## fluorine-doped c-SrTiO$_3$ (Pm-3m) (F on 4.17% of O sites, 2.1×10²¹ F atoms per cm³), periodic neutral impurities, r2SCAN lattice of the undoped host, spin-orbit coupling neglected
HSE06 on r2SCAN geometries results
remark: not checked against measurements; forms that distort the whole host were lower
height of the Fermi level above the conduction band bottom for rigid-band doping of the pure crystal to the same free-electron density: 0.242 eV
density of states at E$_F$ with the host bands unperturbed and E$_F$ shifted to give the same electron concentration: 1.5e+22 per eV per cm³

## In$_2$O$_3$:Br (Ia-3, [Br] = 4.8×10²⁰ cm⁻³, 1.04% of O sites), periodic neutral impurities, r2SCAN lattice of the undoped host, spin-orbit coupling neglected
r2SCAN meta-GGA results
remark: not checked against measurements
ε$_F$ − ε$_c$ for the undoped host with a jellium background at matched electron concentration: 0.846 eV

## InAlP$_2$ in space group P-4m2 doped to 1.4×10²¹ cm⁻³ with S on the P sublattice (6.25% of sites), ordered alloy phase, periodic dopants in the neutral charge state, undoped r2SCAN lattice vectors, spin-orbit effects omitted
LAK on r2SCAN geometries results
remark: not checked against measurements; the sampled k-points may miss some valleys
ε$_F$ − ε$_c$ for the undoped host with a jellium background at matched electron concentration: 0.355 eV

## rutile-phase GeO$_2$ (space group P42/mnm) with 1.04% of the O atoms replaced by F (7.5×10²⁰ cm⁻³), periodic neutral impurities, r2SCAN lattice of the undoped host, spin-orbit coupling neglected
r2SCAN meta-GGA results
remark: not checked against measurements
ε$_F$ − ε$_c$ for the undoped host with a jellium background at matched electron concentration: 0.897 eV

## F-43m InSb host with silicon incorporated at 6.25% of the indium lattice positions (9.0×10²⁰ cm⁻³), ordered neutral dopants, r2SCAN+rVV10 lattice parameters of the pristine host, spin-orbit coupling neglected
r2SCAN meta-GGA results
remark: not checked against measurements; the sampled k-points may miss some valleys
ε$_F$ − ε$_c$ for the undoped host with a jellium background at matched electron concentration: 1.076 eV

## InGaZnO4 (R3m) with W on 4% of the Zn sites (4.9×10²⁰ cm⁻³), crystal with Ga and Zn in separate layers, periodic array of neutral dopants, at the undoped r2SCAN lattice, site symmetry 3m, no spin-orbit coupling
LAK on r2SCAN geometries results
remark: not checked against measurements
height of the Fermi level above the conduction band bottom for rigid-band doping of the pure crystal to the same free-electron density: 1.107 eV
density of states at E$_F$ with the host bands unperturbed and E$_F$ shifted to give the same electron concentration: 1.7e+21 per eV per cm³

## P-3m1 HfS$_2$ doped with 1.7×10^21 cm^-3 Br on S sites (5.56% substitution), layered bulk, neutral dopants in a periodic supercell, undoped r2SCAN+rVV10 lattice parameters, without SOC
HSE06 on r2SCAN+rVV10 geometries results
remark: not checked against measurements
height of the Fermi level above the conduction band bottom for rigid-band doping of the pure crystal to the same free-electron density: 0.187 eV
density of states at E$_F$ with the host bands unperturbed and E$_F$ shifted to give the same electron concentration: 1.5e+22 per eV per cm³

## wurtzite CdSe (P63mc) with In on 6.25% of the Cd sites (1.1×10²¹ cm⁻³), periodic array of neutral dopants, at the undoped r2SCAN+rVV10 lattice, no spin-orbit coupling
TASK on r2SCAN geometries results
remark: not checked against measurements
ε$_F$ − ε$_c$ for the undoped host with a jellium background at matched electron concentration: 1.375 eV